{"formula": "InBN2", "sg": "Pmn21", "xc": "r²SCAN+rVV10", "hole mass (harmonic mean over directions) [m_e]": 0.593}
{"formula": "ScZnAlO₄", "sg": "#160", "case": "biaxially strained by -3.6% in the (0001) plane, cell otherwise fixed", "xc": "PW91", "remark": "doubtful", "hole mass (harmonic mean over directions) [m_e]": 1.899}
{"formula": "BVO₄", "sg": "#82", "case": "uniaxially strained by +0.8% along [110]", "xc": "DFT (r2SCAN)", "hole mass (harmonic mean over directions) [m_e]": 2.202}
{"formula": "GeSi4C7", "sg": "P-6", "xc": "PBE+D3", "remark": "doubtful: the gap is so narrow that the bands may be inverted", "hole mass (harmonic mean over directions) [m_e]": 0.116}
{"formula": "GaAl6Sb7", "sg": "I-4m2", "case": "+0.5% biaxial strain in the (001) plane", "xc": "DFT (PBE)", "hole mass (harmonic mean over directions) [m_e]": 0.156}
{"formula": "MgSnZn2O4", "sg": "P-42m", "case": "+1.6% uniaxial strain along [001]", "xc": "PBE+D3", "remark": "doubtful", "hole mass (harmonic mean over directions) [m_e]": 1.702}
{"formula": "ordered SnHf₀.₅Ti₀.₅O₃", "sg": "#38", "case": "with the lattice vectors of Pb₂HfTiO₆", "xc": "DFT (r2SCAN)", "hole mass (harmonic mean over directions) [m_e]": 0.532}
{"formula": "GeS₂", "sg": "#180", "xc": "DFT (r2SCAN)", "hole mass (harmonic mean over directions) [m_e]": 1.285}
{"formula": "In4TeSeS2", "case": "sheet, -2% uniaxial strain in its plane, at right angles to a shortest lattice vector", "xc": "DFT (r2SCAN)", "hole mass (harmonic mean over directions) [m_e]": 0.293, "energy relative to the unstrained cell [meV/atom]": 2.307, "uniaxial stress, positive in tension [N/m]": -1.036}
{"formula": "Na₃BiO₄", "sg": "#121", "xc": "DFT (LDA)", "remark": "doubtful", "hole mass (harmonic mean over directions) [m_e]": 5.001}
{"formula": "ordered Mg₀.₅Zn₀.₅ZrO₃", "sg": "#146", "xc": "DFT (PBE)", "hole mass (harmonic mean over directions) [m_e]": 1.785}
{"formula": "Hf2ZrTiO8", "sg": "I-4", "xc": "DFT (PBE)", "hole mass (harmonic mean over directions) [m_e]": 1.625}
{"formula": "Pb4SOSeTe", "sg": "Pm", "xc": "rVV10", "remark": "doubtful", "hole mass (harmonic mean over directions) [m_e]": 0.275}
{"formula": "Li2CaGeO4", "sg": "I-42m", "xc": "DFT (PBEsol)", "hole mass (harmonic mean over directions) [m_e]": 2.286}
{"formula": "GeTeO4", "sg": "Cmmm", "xc": "mBJ", "hole mass (harmonic mean over directions) [m_e]": 0.648}
{"formula": "SiC", "sg": "P63/mmc", "case": "on the lattice of GeC", "xc": "rev-vdW-DF2", "remark": "doubtful", "hole mass (harmonic mean over directions) [m_e]": 0.556, "experimental value": "unstrained SiC (α, P63mc): hole mass 1 m_e (weighted average)"}